DFT results

methyl-terminated amorphous SiO2 with residual OH (2.8 Si-CH3 and 1.4 OH per nm²), a model of SiOCH, tris(acetylacetonato)ruthenium adsorbed on a full inhibitor layer of acetic acid (bound by AcOH + OH* → C2H3O2* + H2O; 0.7 per nm²), in-plane cell area 1.45 nm² by HSE06-D3(BJ)//r2SCAN+rVV10 (remark: not checked against measurements; crowded by its periodic images; one patch of a glass that a learned potential made; the slab may have a lower form) => molecular adsorption energy (negative if bound) -1.18 eV
clean (0001) facet of Ru, methoxo(methyl)bis(methylcyclopentadienyl)hafnium adsorbed on a full inhibitor layer of aniline (bound by aniline → C6H6N* + ½ H2; 1.9 per nm²), in-plane cell area 1.57 nm² by r2SCAN+rVV10 (remark: not checked against measurements) => molecular adsorption energy (negative if bound) -1.11 eV
beta-Si3N4 (0001) with 6.0 OH and 6.0 NH groups per nm², MoO2Cl2 adsorbed on a full inhibitor layer of bis(dimethylamino)dimethylsilane (bound by SiMe2(NMe2)2 + H* → SiC4H12N* + C2H7N; 2.0 per nm²), in-plane cell area 1.50 nm² by rev-vdW-DF2//r2SCAN+rVV10 (remark: not checked against measurements; the slab has a lower form) => molecular adsorption energy (negative if bound) -0.54 eV